Simulation summary

With r2SCAN+rVV10, we obtain for Cl adsorbed on clean Au(100), coverage 11.9 nm⁻² (lateral cell area of 1.34 nm²) (remark: a rebuilt layer, which a real surface needn't reach; from a provisional projection) a ⟨ICOHP⟩ of intact Au–Au back bonds prior to surface modification (lifted surface Au bearing 2 added Cl) of -0.83 eV and a modified-surface mean ICOHP for the intact backbonds to Au at a lifted surface Au atom that binds 2 of the introduced Cl atoms of -0.20 eV.